Task: estimate the r2SCAN meta-GGA result for CuZn14Ga4Al5V8N32 (P1).
Answer: theoretical density 5.18 g/cm3, E_hull (compound itself excluded from the hull) 23 meV per atom and atomization energy per atom 4.57 eV/atom

Q: What does r²SCAN+rVV10 give for KTa3Si6N12 (P-62m, no. 189)?
A: The theoretical density is 5.69 g/cm3, the E_hull (compound itself excluded from the hull) is 45 meV per atom, the atomization energy per atom is 6.39 eV/atom and the density of states at the Fermi energy is 0.17 per eV per atom.

Q: What does r2SCAN meta-GGA give for Hf2Rh2In (P4/mbm, no. 127)?
A: The theoretical density is 12.27 g/cm3, the E_hull (compound itself excluded from the hull) is 27 meV per atom, the atomization energy per atom is 5.98 eV/atom and the density of states at the Fermi energy is 0.55 per eV per atom.

Q: What does r2SCAN meta-GGA give for TaW4Pt7 (C2, no. 5)?
A: The theoretical density is 20.44 g/cm3, the atomization energy per atom is 6.99 eV/atom and the density of states at the Fermi energy is 0.619 per eV per atom.

Task: estimate the r2SCAN meta-GGA result for Mo4C3 (P63/mmc, no. 194) (no spin).
Answer: theoretical density 8.85 g/cm3, atomization energy per atom 6.54 eV/atom and density of states at the Fermi energy 0.34 per eV per atom

Task: estimate the r2SCAN meta-GGA result for ZnAlMoO4 (P-4m2, no. 115).
Answer: theoretical density 5.86 g/cm3, E_hull (compound itself excluded from the hull) 24 meV per atom and atomization energy per atom 5.50 eV/atom

Q: What does r2SCAN meta-GGA give for Na3TaO4 (Pmn21, no. 31)?
A: The theoretical density is 4.17 g/cm3, the E_hull (compound itself excluded from the hull) is 72 meV per atom and the atomization energy per atom is 5.26 eV/atom.

Q: What does r²SCAN+rVV10 give for Al2SbAs (P-4m2, no. 115)?
A: The theoretical density is 4.03 g/cm3, the E_hull (compound itself excluded from the hull) is 37 meV per atom and the atomization energy per atom is 3.72 eV/atom.